First-principles data

MnZnCl2Br2 [C2/m] was studied in rVV10, where its density equals 3.958 g/cm³, its mean distance to the nearest neighbour equals 2.560 Å, its lattice constant a equals 12.30 Å, its lattice constant b equals 3.766 Å, its lattice constant c equals 6.442 Å and its β of the conventional cell equals 99.20 °.